Simulation summary

[PBEsol] hydroxylated α-cristobalite SiO2(101) (single silanols, 4.9 OH/nm²), band of the wag of SiH2 bonded to I and O (mixed with the bend of OH bonded to Si; one mode per cell) at the reacting site after the step O-H* + SiH2I2 → O-SiH2I* + HI, cell area 1.6 nm² (remark: not checked against measurements; the product may have lower forms): out-of-plane IR intensity per cell = 61 km/mol